compound & symmetry & theory & heat of formation [eV/atom] & lab value \\
\hline
Ni₂Cu₃Al₃ & R3̄m & r2SCAN meta-GGA & -0.41 & - \\
vanadium(V) oxide (V₂O₅) & Ama2 & HSE06 hybrid DFT & -2.35 & V2O5 (Pmmn): formation enthalpy = -373 kcal/mol (298 K) \\
YTi27V26C54 & P-3m1 & r2SCAN meta-GGA & -0.74 & - \\
orthorhombic molybdenum digermanide & - & r2SCAN meta-GGA & -0.14 & - \\